Calculated properties

Crystal & Symmetry & System & Theory & Remark & Result \\
\hline
Mn$_2$Fe$_3$Ni$_2$ intermetallic & C2/m & (100) face, 4.9 Å thick & PBEsol+DMFT & not the ground state & largest lasting moment of a d shell in the paramagnet 2.376 μB; largest instantaneous moment of a d shell 2.760 μB \\
lithium silver manganese chloride Li$_2$AgMnCl$_6$ & P1 & selenium substitutional on chlorine (Se$_{\mathrm{Cl}}$) (site 5 of 6), Se doping level: 16.7% & PBEsol+DMFT & - & largest lasting moment of a d shell in the paramagnet 4.282 μB; largest instantaneous moment of a d shell 4.369 μB \\
lanthanum nickel arsenide LaNiAs$_2$ & P4/nmm & (100) face, 7.9 Å thick & PBEsol+DMFT & - & largest lasting moment of a d shell in the paramagnet 0.144 μB; largest instantaneous moment of a d shell 1.016 μB; mass enhancement of the quasiparticles 1.281 \\
Nb2Ru & I4/mmm & - & PBEsol+DMFT & - & largest lasting moment of a d shell in the paramagnet 0.113 μB; largest instantaneous moment of a d shell 1.728 μB; mass enhancement of the quasiparticles 1.149 \\
lanthanum vanadium oxide LaVO$_3$ & R$\bar{3}$c & - & PBEsol+DMFT & not the ground state & largest lasting moment of a d shell in the paramagnet 1.897 μB; largest instantaneous moment of a d shell 2.127 μB \\
manganese iron lead silicide Mn$_4$Fe$_2$PbSi & P$\bar{4}$m2 & - & PBEsol+DMFT & - & largest lasting moment of a d shell in the paramagnet 3.008 μB; largest instantaneous moment of a d shell 3.278 μB \\
TaV$_4$Ni intermetallic & Cmmm & - & PBEsol+DMFT & - & largest lasting moment of a d shell in the paramagnet 0.247 μB; largest instantaneous moment of a d shell 1.922 μB; mass enhancement of the quasiparticles 1.285 \\
chromium zirconium tantalum carbide CrZrTaC$_3$ & Imm2 & (010) face, 8.9 Å thick & PBEsol+DMFT & - & largest lasting moment of a d shell in the paramagnet 1.904 μB; largest instantaneous moment of a d shell 2.562 μB \\